Computed values

- Ge(100)-(2×1), with one H on each dimer atom, band of the rock of CH3 bonded to N (mixed with the N-C stretch of CH2 bonded to C and N; the higher in wavenumber of 2 such; 3 modes per cell) at the reacting site after the step Ge-H* + Hf(NEtMe)4 → Ge-Hf(NEtMe)3* + HNEtMe, 1.3 nm² cell: r2SCAN+rVV10 (remark: not checked against measurements; this method's intensities are noisy on Si and Ge, and weak ones by twofold or more; the product may have lower forms) infrared intensity I_⊥ (per cell, field perpendicular to the surface plane) 17 km/mol
- otherwise clean Si(001)-2×1, band of the bend of SiH bonded to Ge and two Si (2 modes per cell) at the reacting site before the step H* + H* → H2(g) (at the two atoms of one dimer (Si-H and Ge-H)), 2.4 nm² cell: r2SCAN+rVV10 (remark: not checked against measurements; this method's intensities are noisy on Si and Ge, and weak ones by twofold or more) infrared intensity I_⊥ (per cell, field perpendicular to the surface plane) 0.0 km/mol
- 4H-SiC(0001), with one H on each top Si atom, band of the bend of SiH bonded to three C (8 modes per cell) at the reacting site after the step Si-H* + HfCl4 → Si-HfCl3* + HCl, 1.0 nm² cell: r2SCAN+rVV10 (remark: not checked against measurements; the product may have lower forms; less sure, as it couples to atoms that were held) infrared intensity I_⊥ (per cell, field perpendicular to the surface plane) 17 km/mol
- alpha-cristobalite SiO2 (101) surface carrying 4.9 × 10¹⁴ single silanols/cm², band of the bend of OH bonded to Hf and Si (mixed with the wag of NH2 bonded to Hf and N; 2 modes per cell) at the reacting site after the step O-HfCl3* + N2H4 → O-HfCl2(NHNH2)* + HCl (earlier: HfCl4 binds at O-H and loses Cl as HCl), cell area 1.6 nm²: rev-vdW-DF2 (remark: not checked against measurements; the product may have lower forms) infrared intensity I_⊥ (per cell, field perpendicular to the surface plane) 290 km/mol
- OH-covered monoclinic HfO2(-111) (2.3 terminal OH nm⁻², 2.3 bridging OH nm⁻²), band of the O-H stretch of weakly hydrogen-bonded OH bonded to Hf (one mode per cell) at the reacting site after the step Mo(CO)6 → Mo(CO)5* + CO, cell area 1.3 nm²: DFT-PBEsol (remark: not checked against measurements; the product may have lower forms) infrared intensity I_⊥ (per cell, field perpendicular to the surface plane) 7.3 km/mol
- GaN(0001) surface with 75% of the surface Ga sites terminated by NH2 and 25% by NH3, band of the antisymmetric N-H stretch of weakly hydrogen-bonded NH2 bonded to Ga (the lower in wavenumber of 2 such; 3 modes per cell), cell area 1.0 nm²: rev-vdW-DF2 (remark: not checked against measurements; the slab has an unscreened polarization field) infrared intensity I_⊥ (per cell, field perpendicular to the surface plane) 0.0 km/mol
- (0001)-oriented β-Si3N4 with 6.0 NH2 and 6.0 NH surface species per nm², band of the symmetric N-H stretch of weakly hydrogen-bonded NH2 bonded to Hf and Si (one mode per cell) at the reacting site after the step N-HfCl3* + NH3 → N-HfCl2(NH2)* + HCl (earlier: HfCl4 binds at N-H and loses Cl as HCl), cell area 1.5 nm²: DFT-PBEsol (remark: not checked against measurements; the product may have lower forms) infrared intensity I_⊥ (per cell, field perpendicular to the surface plane) 0.6 km/mol
- hydroxylated α-Al2O3(0001), with 15.3 bridging OH per nm², band of the rock of CH3 bonded to Si (the 3rd highest in wavenumber of 3 such; one mode per cell) at the reacting site after the step O-H* + SiMe3Cl → O-SiMe3* + HCl, 1.4 nm² cell: DFT-PBEsol (remark: not checked against measurements; the product may have lower forms; rough, from few k-points) infrared band strength per cell, summed over the two in-plane axes 0.2 km/mol
- clean Ru(0001) surface, band of the in-plane vibration of H bonded to three Ru (the higher in wavenumber of 2 such; one mode per cell) at the reacting site before the step Me* + H* → CH4 (earlier: CH4 dissociates at a bond to H), cell area 1.0 nm²: r2SCAN+rVV10 (remark: not checked against measurements) infrared intensity I_⊥ (per cell, field perpendicular to the surface plane) 0.1 km/mol
- fluorinated wurtzite ZnO(0001), with 5.6 bridging F per nm², band of the symmetric Zn-F stretch of F bonded to three Zn (mixed with the motion of the slab's own bonds; 6 modes per cell), cell area 1.1 nm²: DFT-PBEsol (remark: not checked against measurements; the slab has an unscreened polarization field; less sure, as it couples to atoms that were held; rough, from few k-points) infrared band strength per cell, summed over the two in-plane axes 58 km/mol
- dimerized 2×1 (100) surface of Si0.5Ge0.5 with one hydrogen atom chemisorbed on each dimer atom, band of the bend of SiH bonded to two Ge and Si (2 modes per cell) at the reacting site after the step Si-H* + Hf(NMe2)4 → Si-Hf(NMe2)3* + HNMe2, cell area 1.2 nm²: rev-vdW-DF2 (remark: not checked against measurements; one random arrangement of the alloy; the product may have lower forms) infrared intensity I_⊥ (per cell, field perpendicular to the surface plane) 0.0 km/mol
- AlN(0001) surface with 75% of the surface Al sites terminated by NH2 and 25% by NH3, band of the torsion of NH2 bonded to Al (mixed with the wag of NH2 bonded to Al; the lower in wavenumber of 2 such; one mode per cell), cell area 1.0 nm²: r2SCAN+rVV10 (remark: not checked against measurements; the slab has an unscreened polarization field) infrared intensity I_⊥ (per cell, field perpendicular to the surface plane) 14 km/mol
- hydroxylated bixbyite In2O3(111), with 3.4 bridging OH per nm², band of the O-H stretch of OH bonded to two In (one mode per cell) at the reacting site before the step O-H* + MoO2Cl2 → O-MoO2Cl* + HCl, 1.8 nm² cell: DFT-PBEsol (remark: not checked against measurements) infrared intensity I_⊥ (per cell, field perpendicular to the surface plane) 15 km/mol
- Mo(110), with half a layer of O in threefold hollows (2×1), band of the antisymmetric Mo-O stretch of O bonded to three Mo (the lower in wavenumber of 2 such; 8 modes per cell), cell area 1.1 nm²: r2SCAN+rVV10 (remark: not checked against measurements) infrared intensity I_⊥ (per cell, field perpendicular to the surface plane) 3.1 km/mol